Calculated properties

| crystal | system | functional | remark | isotropic ¹⁷O HFCC [MHz] | A_dip(¹⁷O) (A∥ = A_iso + 2A_dip) [MHz] | oxygen-17 quadrupole coupling constant (QCC) [MHz] | integrated spin magnetization in the atom's Voronoi volume [electrons] |
|---|---|---|---|---|---|---|---|
| monoclinic zirconia | Ga incorporated on the Zr sublattice complexed with F incorporated on the O sublattice, charge -1, spin 1/2, on the O site with 3 Zr at a mean 2.09 Å, about C1 symmetry, nucleus: O with 2 Zr at 2.03 to 2.06 Å and 1 Ga at 2.07 Å, 2.07 Å from the atom with the most spin | DD-PBE0 on HSE06 geometries | this charge is never the stable one | -37.6 | -5.75 | -1.18 | 0.043 |